Simulation summary

With detailed balance with unit sticking on r2SCAN+rVV10//rev-vdW-DF2, we obtain for CH3N(CH3)CHCH2 adsorbed on the Al/Ni-terminated NiAl(110) surface (remark: the same calculation in rev-vdW-DF2 missed its lab check on binding energies) a common logarithm of the desorption rate coefficient k_des in s⁻¹ at 200 °C of 6.8, a common logarithm of the desorption rate coefficient k_des in s⁻¹ at 300 °C of 8.8 and a common logarithm of the desorption rate coefficient k_des in s⁻¹ at 400 °C of 10.2.

With optB88-vdW on rev-vdW-DF2 geometries, we obtain for an ordered monolayer of the thiol C6HF5S (R-SH → RS* + ½ H2, R = pentafluorophenyl) on bare (111)-oriented gold surface (grafting density 3.92 molecules/nm², 2 per simulation cell) (remark: this kind of calculation missed its lab check; without the metal adatoms that real thiolates bind; such changes were mostly too negative; noisy by about 0.05 eV; without the herringbone reconstruction) a work function change upon coating of 0.41 eV.

With scalar-relativistic CCSD(T), we obtain for a free pair of neutral xenon and iridium atoms (lowest electronic state found, head-on collision, vs. center-of-mass energy) (remark: not checked against measurements; lacks spin-orbit coupling, which matters here) a classical turning point at 1 eV of 2.208 Å, a classical turning point at 3 eV of 2.031 Å, a classical turning point at 10 eV of 1.804 Å, a classical turning point at 30 eV of 1.558 Å and a classical turning point at 100 eV of 1.280 Å.

With DFT (PBEsol), we obtain for ZrO2 in the polar orthorhombic Pca2_1 structure with La replacing 6.25% and Ce replacing 3.12% of the cations, charge-balanced by vacancies on 1.56% of the O sites (no applied stress, one quasirandom Zr29La2CeO63 supercell, single-domain homogeneous reversal, Pbcm-mediated, O crossing from one side of the cation planes to the other) (remark: the same calculation in r2SCAN+rVV10 missed its lab check; real films switch at far lower fields) an Ec,int from the path's maximum slope, forward direction of 14.2 MV/cm and an ideal coercive field from the steepest point of the switching energy profile, backward of 14.3 MV/cm.